rhombohedral strontium titanium fluoride (SrTiF6) [R-3m, no. 166] by r²SCAN => wavenumber of the lowest-lying optical phonon at the Brillouin zone centre (negative if imaginary) -47.17 1/cm
monoclinic indium gallium phosphide (InGaP2) [C2/m, no. 12] by PET-OMAD-S (machine-learned potential) => highest phonon frequency at q = 0 for the cell used in the calculation 312.4 1/cm